DFT results

Within DFT (r2SCAN), tetragonal SnHfO₄ (space group P4̄m2) is found to have a me* of 0.31 mₑ.
monoclinic MgCd₅S₅Se (space group Cm) was studied in DFT (PBEsol), where its me* equals 0.14 mₑ.
Within rev-vdW-DF2, S (space group C2221) is found to have a me* of 0.66 mₑ.
Within r2SCAN+D3(BJ), monoclinic C₃BrN (space group P2₁/m) (under 2 GPa) is found to have a me* of 0.84 mₑ.
Within DFT (LDA), C8H4Cl2N2 (space group C2/c) (at 2 GPa) is found to have a me* of 2.96 mₑ.
NaLiZnS2 (space group P3m1) (+0.75% biaxial strain in the (0001) plane) was studied in DFT (r2SCAN), where its me* equals 0.23 mₑ.
Within DFT (r2SCAN), triclinic BaSbH (space group P1) (ε_biax = -1.5% in the (010) plane) (remark: doubtful) is found to have a me* of 0.18 mₑ.
triclinic C₁₆H₄Br₄N₄ (space group P1̄) (ε_biax = +1.2% in the (100) plane) was studied in HSE06+D3, where its me* equals 3.51 mₑ.
Within MS0, rhombohedral AlGaIn₅N₇ (space group R3m) (ε_[0001] = -1.5%, uniaxial) is found to have a me* of 0.11 mₑ.
tetragonal SrKSb (space group P4/nmm) was studied in AM05, where its me* equals 0.21 mₑ.
tetragonal GdSb₂O₄Cl (space group P4/mmm) was studied in DFT (r2SCAN), where its me* equals 0.29 mₑ.
Within DFT (r2SCAN), trigonal Nb₂SrBa₃O₉ (space group P3̄m1) (+2.4% axial strain along [112̄0] at fixed cross-section) (remark: doubtful: the result may have an error that comes from the set-up or the analysis) is found to have a me* of 0.94 mₑ.
Within HSE06+D3(BJ), monoclinic C₆H₈N₂O₂ (space group P2₁/c) (ε_biax = -1.2% in the (001) plane) is found to have a me* of 2.51 mₑ.
Within HSE06+D3(BJ), orthorhombic CI₃F (space group Pnma) (remark: doubtful) is found to have a me* of 1.90 mₑ.
tetragonal TiHgCu₂S₄ (space group I4̄2m) (ε_[100] = +2.25%, uniaxial) was studied in DFT (LDA) (remark: doubtful: the gap is so narrow that the bands may be inverted), where its me* equals 0.65 mₑ.
tetragonal TiZr₃Ba₄O₁₂ (space group P4/mmm) (under 2 GPa) was studied in TPSS, where its me* equals 0.73 mₑ.